Computed values

r2SCAN-L gives a V(N)⁰ center in NbO-type MoN (24-atom supercell, Mo-rich conditions) (remark: doubtful: it includes the strain energy of another functional's geometry) a formation energy E_f of 1.73 eV.
DFT-PBEsol predicts that a neutral O interstitial in SrInB2O6 (R-3) (40-atom cell, from the pure elements) has a formation energy E_f of 1.16 eV.
DFT-r2SCAN gives a Li(i)⁰ center in argyrodite Li6PO5Br (52-site supercell, all Δμ = 0 relative to the elemental phases) a formation energy E_f of 3.55 eV.
DFT-r2SCAN predicts that a V(Ag)⁰ center in SnAgPd2 (P4/mmm) (32-site supercell, all Δμ = 0 relative to the elemental phases) (remark: doubtful: it relaxed to a cell whose proportions differ from the given one's by over 8%) has a formation energy E_f of 0.67 eV.
DFT-PBEsol gives a V(Rh)⁰ center in Zn5Cu2Rh (C2/m) (32-site supercell, all Δμ = 0 relative to the elemental phases) a formation energy E_f of 1.70 eV.
SG4 predicts that a V(Zn)⁰ center (site 1 of 3) in Ga3InZn4Ca2 (P-4m2) (30-site supercell, all Δμ = 0 relative to the elemental phases) (remark: doubtful: it includes the strain energy of another functional's geometry) has a formation energy E_f of 1.38 eV.
DFT-PBEsol gives a neutral Ta-on-Mo antisite (site 1 of 4) in TaMo4CN4 (P3m1) (40-atom cell, from the pure elements) a formation energy E_f of -1.85 eV.
DFT-HSE06 gives a neutral N vacancy (next to 3 Mo and 3 Nb) in Nb3MoN4 (P-6m2) (32-atom cell, from the pure elements) (remark: doubtful: it includes the strain energy of another functional's geometry) a formation energy E_f of 0.90 eV.
DFT-PBEsol gives a H(i)⁰ center in Au2Ca (Imma) (24-atom supercell, Ca-rich conditions) a formation energy E_f of 0.16 eV.
DFT (LDA) predicts that a B(i)⁰ center in ZnPt3Ba2Si4 (P-4m2) (30-site supercell, all Δμ = 0 relative to the elemental phases) (remark: doubtful: it includes the strain energy of another functional's geometry) has a formation energy E_f of 0.88 eV.
PET-OMat-S (machine-learned potential) predicts that a Ga(Fe)⁰ center (next to 4 Ga and 8 Ni) in GaNi4Fe3 (I4/mmm) (32-site supercell, all Δμ = 0 relative to the elemental phases) has a formation energy E_f of -0.21 eV.
PET-MAD-S 1.6+D3(BJ) (machine-learned potential) predicts that a Se(Pt)⁰ center (site 1 of 3) in Pt5S4Se6 (P-3m1) (45-site supercell, all Δμ = 0 relative to the elemental phases) has a formation energy E_f of 2.03 eV.
DFT-r2SCAN predicts that a neutral Ag-on-Au antisite (site 1 of 2) in Ba8Au5Ag (I-4) (28-atom cell, from the pure elements) has a formation energy E_f of 1.19 eV.
DFT-PBEsol gives an Al(Au)⁰ center in AlAu2Y3 (P4/mmm) (24-site supercell, all Δμ = 0 relative to the elemental phases) (remark: doubtful) a formation energy E_f of 1.02 eV.
MS1 predicts that a V(As)⁰ center in Rb2AsP2 (Fmmm) (30-site supercell, all Δμ = 0 relative to the elemental phases) (remark: doubtful: it includes the strain energy of another functional's geometry) has a formation energy E_f of 1.61 eV.
PET-OMat-S (machine-learned potential) gives a V(Ta)⁰ center (next to 2 C and 1 N) in Ta4CN (C2/m) (36-site supercell, all Δμ = 0 relative to the elemental phases) a formation energy E_f of 3.30 eV.
vdW-DF2 predicts that a neutral O interstitial in Cd3Zn4S4Se3 (R3m) (42-atom cell, from the pure elements) (remark: doubtful: it includes the strain energy of another functional's geometry) has a formation energy E_f of 0.14 eV.
DFT-HSE06 gives a V(Ce)⁰ center in ceria (CeO2) (Fm-3m) (48-atom supercell, O-rich conditions) (remark: doubtful: it includes the strain energy of another functional's geometry) a formation energy E_f of 8.63 eV.
DFT-HSE06 predicts that a N(i)⁰ center in Ta3Ti3C4Si2 (P-3m1) (48-site supercell, all Δμ = 0 relative to the elemental phases) (remark: doubtful: it includes the strain energy of another functional's geometry) has a formation energy E_f of -1.12 eV.
MS2 gives an O(i)⁰ center in In4CdMgO8 (C2/m) (28-site supercell, all Δμ = 0 relative to the elemental phases) (remark: doubtful: it includes the strain energy of another functional's geometry) a formation energy E_f of 1.23 eV.
vdW-DF-C09 predicts that an Ag(Au)⁰ center (next to 6 Ag, 4 Au and 2 Ge) in Ag5Au6Ge (Immm) (36-site supercell, all Δμ = 0 relative to the elemental phases) (remark: doubtful: it includes the strain energy of another functional's geometry) has a formation energy E_f of 0.05 eV.
optB88-vdW predicts that a V(Te)⁰ center (next to 4 Cd) in Hg2Cd3Se2Te3 (Cm) (30-site supercell, all Δμ = 0 relative to the elemental phases) (remark: doubtful: it includes the strain energy of another functional's geometry) has a formation energy E_f of 2.04 eV.
optPBE-vdW gives a neutral O vacancy (3-fold site) in MnWO4 (Cmcm) (36-atom cell, from the pure elements) (remark: not the ground state; doubtful: it includes the strain energy of another functional's geometry) a formation energy E_f of 5.39 eV.
PET-OMat-S (machine-learned potential) predicts that a Hf(Pt)⁰ center (site 1 of 5) in Pt12Hf3Sc (P4/mmm) (32-site supercell, all Δμ = 0 relative to the elemental phases) has a formation energy E_f of 0.88 eV.